Calculated properties

We ran r2SCAN on scandium manganese copper carbide (Sc2MnCuC) in P4/mmm, #123 and found that its scandium electric field gradient (Vzz) is -9.38 ×10²¹ V/m², its ηQ(Sc) is 0.14, its absolute value of eQV_zz/h at the scandium nucleus is 49.9 MHz, its highest nuclear quadrupole resonance frequency of scandium is 10.7 MHz, its manganese electric field gradient (Vzz) is -17.6 ×10²¹ V/m² and its ηQ(Mn) is 0.00.

We ran r²SCAN+U on SrV2(P2O7)2 in P-1, #2 and found that its elastic modulus c24 is 2.3 GPa, its elastic modulus c25 is -22.2 GPa, its elastic modulus c26 is 4.5 GPa, its elastic modulus c34 is -16.1 GPa, its elastic modulus c35 is -4.8 GPa and its elastic modulus c36 is 23.1 GPa.

We ran r2SCAN on bismuth tantalum oxide (Bi4Ta3O14) in C2/c, #15 and found that its E_form is -2.2 eV atom⁻¹.

We ran r²SCAN+rVV10 on PbPtCl6 in R-3m and found that its mean Pb Bader volume is 25.9 Å³, its mean Pt Bader volume is 14.1 Å³ and its mean Cl Bader volume is 28.7 Å³.